{"compound": "C₁₀H₁₀CoF₆O₅", "space_group": "P1̄, #2", "method": "r²SCAN+rVV10", "shortest H–O bond length [Å]": 0.97, "shortest H–C bond length [Å]": 1.08, "shortest C–O bond length [Å]": 1.25, "shortest C–F bond length [Å]": 1.34, "shortest Co–O bond length [Å]": 2.01}
{"compound": "Ag3ZnGa12", "space_group": "P4/mmm", "method": "r2SCAN", "shortest Ag–Ga bond length [Å]": 2.88, "distance between nearest gallium atoms [Å]": 2.88, "shortest Zn–Ga bond length [Å]": 2.88}
{"compound": "Ca9Sn3O2", "space_group": "P-3m1", "method": "r2SCAN", "shortest Ca–O bond length [Å]": 2.39, "shortest Ca–Sn bond length [Å]": 3.44}
{"compound": "Ba8Sb3AsBr4", "space_group": "R-3m", "method": "r²SCAN+rVV10", "shortest Ba–As bond length [Å]": 3.29, "shortest Ba–Sb bond length [Å]": 3.38, "shortest Ba–Br bond length [Å]": 3.50}
{"compound": "Pd4Te", "space_group": "Fdd2", "method": "r2SCAN", "shortest Pd–Te bond length [Å]": 2.66}
{"compound": "MgCu6Al6", "space_group": "Immm", "method": "r2SCAN", "distance between nearest copper atoms [Å]": 2.49, "shortest Cu–Al bond length [Å]": 2.50, "distance between nearest aluminum atoms [Å]": 2.61, "shortest Mg–Al bond length [Å]": 2.91}
{"compound": "LaPdSb₂ (lanthanum palladium antimonide)", "space_group": "P4/nmm, #129", "method": "r²SCAN+rVV10", "shortest Pd–Sb bond length [Å]": 2.68, "distance between nearest antimony atoms [Å]": 3.18, "shortest La–Sb bond length [Å]": 3.35}
{"compound": "Hf₂CuAu intermetallic", "space_group": "P4mm, #99", "method": "r2SCAN", "shortest Cu–Au bond length [Å]": 2.78, "shortest Hf–Cu bond length [Å]": 2.78, "shortest Hf–Au bond length [Å]": 2.85}